With r2SCAN, we obtain for Ti2MnSi2 in Immm an absorption cross section per unit volume of a small sphere in water from 400 to 700 nm of 15 μm²/μm³ and an absorption cross section per unit volume of a small sphere in water from 700 to 1350 nm of 5.3 μm²/μm³.
Calculations on GdMn2O5 in Pbam with r2SCAN+U shifted to the HSE06 gap yield a refractive index na at 589 nm of 2.26, a b-axis refractive index at 589 nm of 2.41 and a refractive index at 589 nm for light polarized along c of 2.44.
Calculations on Cs2TeF7 in C2/c with r2SCAN yield a volume of 19.2 Å^3/atom.
With r2SCAN, we obtain for SrAu2Zn2In in P-3m1 a R(450 nm) of 64 %, a R(550 nm) of 72 %, a R(633 nm) of 68 % and a R(650 nm) of 68 %.
Calculations on SrZn3Ti4O12 in Im-3 with r2SCAN yield a ΔHf of -2.81 eV per atom.
With r2SCAN, we obtain for Pt4B3 in C2/c a 5d-projected electron count per Pt site in the occupied bands of 8.7, an EF-referenced center of mass of the occupied Pt 5d partial DOS of -4.49 eV, a 2p-projected electron count per B site in the occupied bands of 2.4 and an EF-referenced center of mass of the occupied B 2p partial DOS of -5.35 eV.
Calculations on KCrHfS4 in Pm with r2SCAN yield an average Bader volume of K of 21.6 Å^3, an average Bader volume of Cr of 9.9 Å^3, an average Bader volume of Hf of 12.0 Å^3 and an average Bader volume of S of 28.9 Å^3.
With r2SCAN+rVV10, we obtain for ZnIn2Te3S in P1 an average Bader volume of Zn of 16.2 Å^3, an average Bader volume of In of 22.9 Å^3, an average Bader volume of Te of 41.2 Å^3 and an average Bader volume of S of 31.3 Å^3.
Calculations on KNiNpSe3 in P2_1/m with r2SCAN+rVV10 yield a magnitude of the Ni quadrupole coupling constant of 14.8 MHz and a highest-frequency Ni NQR line of 8.10 MHz.
Calculations on Ca4SnTe5 in I4/mmm with r2SCAN yield a r²SCAN bandgap excluding SOC of 0.85 eV.
With r2SCAN, we obtain for Ca4LaIn5 in P4/mmm a Ca 3d projected DOS at the Fermi level (states/eV per Ca atom) of 0.32, a La 5d projected DOS at the Fermi level (states/eV per La atom) of 0.82, a La 4f projected DOS at the Fermi level (states/eV per La atom) of 0.091, an In 5s projected DOS at the Fermi level (states/eV per In atom) of 0.042 and an In 5p projected DOS at the Fermi level (states/eV per In atom) of 0.46.
With r2SCAN+rVV10, we obtain for Sr4SbI5 in C2/m a shortest Sr–Sb distance of 3.23 Å and a shortest Sr–I distance of 3.27 Å.
Calculations on IrCuCdH6 in C2 with r2SCAN yield a ΔE_hull of 35 meV/atom, a crystal binding energy relative to isolated atoms of 2.93 eV per atom, a theoretical density of 6.83 g/cm³ and a formation enthalpy with spin-orbit coupling of -0.025 eV per atom.
Calculations on Y5Rh2Ge in I4/mcm with r2SCAN yield an interband ε2 at 3 eV of 13 and an interband ε2 at 5 eV of 7.0.
Calculations on Y4NiTe3 in Cmmm with r2SCAN+rVV10 yield a density of states at the Fermi level of 0.47 per eV per atom.
With r2SCAN, we obtain for La2Ni3CuAs4 in P-4m2 an average Bader volume of La of 20.5 Å^3, an average Bader volume of Ni of 13.3 Å^3, an average Bader volume of Cu of 13.2 Å^3 and an average Bader volume of As of 19.7 Å^3.
Calculations on SrAu2Ga in Pnma with r2SCAN yield a density of states at the Fermi level of 0.23 per eV per atom.
Calculations on ScCo2B2 in I4/mmm with r2SCAN yield a bulk elastic modulus of 185 GPa.
With r2SCAN+U, we obtain for InUCl6 in R-3 a principal component of the electric field gradient at the indium site of 0.21 ×10²¹ V/m², a quadrupole asymmetry parameter for indium of 0.05, a magnitude of the In quadrupole coupling constant of 3.99 MHz, a highest-frequency In NQR line of 0.664 MHz, a principal component of the electric field gradient at the chlorine site of 6.04 ×10²¹ V/m² and a quadrupole asymmetry parameter for chlorine of 0.35.
With r2SCAN, we obtain for Ag4AuGa3 in I4/mmm a volume of 17.0 Å^3/atom.
Calculations on Y2Pd6P3 in P-62m with r2SCAN yield a volume of 17.1 Å^3/atom.
Calculations on Fe2Pt8In in C2/m with r2SCAN yield a theoretical fundamental gap including spin–orbit effects of 0.00 eV.
With r2SCAN, we obtain for Rh3PtGa2 in Pmc2_1 a 4p-projected electron count per Ga site in the occupied bands of 2.1 and an EF-referenced center of mass of the occupied Ga 4p partial DOS of -4.11 eV.
Calculations on Y2Rh3Zn in P6_3/mmc with r2SCAN yield an average Bader volume of Y of 15.0 Å^3, an average Bader volume of Rh of 20.8 Å^3 and an average Bader volume of Zn of 13.7 Å^3.